Calculated properties

We ran PET-OMAD-S (machine-learned potential) on C6Nb3Si2Ti (P3m1, No. 156) and found that its formation energy is 0.01 eV per atom. When MgTiO3 (C2/m) is calculated with DFT-PBE, the formation energy is -2.94 eV per atom. Experiment gives MgTiO3 (R-3) a formation enthalpy of -1571.8 kJ/mol (298 K). When Al2AsP (P-6m2) is calculated with PET-MAD-S 1.6 (machine-learned potential) (remark: doubtful: it includes the strain energy of another functional's geometry), the formation energy is -0.07 eV per atom. We ran DFT-PBE on Co3GeSi2Ti3 (P-62m, No. 189) and found that its formation energy is -0.71 eV per atom.